W (110), bare, reaction Hf(OtBu)4 → Hf(OtBu)3* + OtBu* (Hf(OtBu)4 = tetrakis(tert-butoxo)hafnium) at a full inhibitor layer of 3-hexyne (bound by hexyne → C6H9* + ½ H2; 3.4 per nm²), less one molecule per cell,, simulation cell cross-section 1.48 nm² by r2SCAN+rVV10 → Bader charge of the reacting W atom at the transition state 0.22 e, Bader charge of the reacting Hf atom at the transition state 2.59 e, Bader charge of the reacting O atom at the transition state -1.19 e